We ran Stillinger-Weber (force field) on CdHg2ZnTe4 (I-4) (+1.6% (001) biaxial strain) and found that its average volume per atom is 32.8 Å^3/atom.

We ran DFT-r2SCAN on Ta4RhFe3 (P4/mmm) (+1.5% shear, axes [100] and [001]) and found that its net magnetic moment μ is 0.52 μB/atom.

We ran DFT-PBEsol on WSiO4 (I41md) (I41md-type ordering) and found that its average volume per atom is 9.4 Å^3/atom.

We ran DFT-r2SCAN on FeB-type manganese monoboride (Pnma) and found that its net magnetic moment μ is 1.01 μB/atom. Experimentally, MnB (Pnma) has a saturation moment per atom of 0.915 μB (FeB type).

We ran DFT-r2SCAN on strontium orthovanadate (R-3m) (+3% (0001) biaxial strain) and found that its CBM effective mass is 2.23 m₀.

We ran HLE16 on potassium aluminate (Pbca) (+0.8% (001) biaxial strain) (remark: doubtful) and found that its directionally averaged hole effective mass (harmonic mean) is 4.764 m₀.

When GaAlNP (Pmn21) is calculated with r²SCAN+D3(BJ), the strong-absorption edge at α = 10 × 10⁴ cm⁻¹ is 2.692 eV, the optical reflectivity at a wavelength of 589 nm is 25.79 %, the refractive index n (λ = 589 nm) is 3.056, the k at 589 nm is 0.147, the refractive index n (λ = 193 nm) is 2.415 and the k at 193 nm is 2.204.

When K5AgO2Se (P4/mmm) (in the unit cell of K5AgO2Po) is calculated with PET-MAD-S 1.6 (machine-learned potential), the isotropic shear modulus μ (Hill approximation) is 9.37 GPa, the Hill Young's modulus EH is 24.15 GPa, the elastic stiffness constant C11 is 35.30 GPa, the elastic stiffness constant C12 is 5.87 GPa, the elastic stiffness constant C13 is 11.36 GPa and the elastic stiffness constant C33 is 46.10 GPa.

We ran DFT (LDA) on CaRh2 (Fd-3m) and found that its average volume per atom is 16.8 Å^3/atom.

We ran rev-vdW-DF2 on LiNCO (Cmcm) and found that its computed smallest valence-to-conduction band gap at the same k-point is 5.405 eV.

When NiPd7B4 (Cm) ([001] axis strained by -2.4%, remaining dimensions unchanged) is calculated with DFT-r2SCAN, the D(E) averaged from about 0.4 eV below to about 0.4 eV above EF is 0.267 states/eV per atom, the elastic strain energy is 7.361 meV per atom and the axial stress under uniaxial loading (tensile positive) is -8.168 GPa.

When CoAu2AgIn (P3m1) is calculated with DFT-PBEsol, the net magnetic moment μ is 0.25 μB/atom.

When InAl4BAs6 (Cm) (in the unit cell of InAl4BP6) is calculated with MN15, the computed band gap is 2.49 eV.

When ScNb3C2P2 (P3m1) is calculated with DFT-HSE06, the heat of formation is -1.02 eV atom⁻¹.

We ran DFT-r2SCAN on CdCoF5 (Immm) and found that its average volume per atom is 14.2 Å^3/atom.

When Sn3P4 (P-43m) is calculated with DD-RSH-CAM, the computed smallest valence-to-conduction band gap at the same k-point is 1.454 eV and the median optical transition energy is 4.139 eV.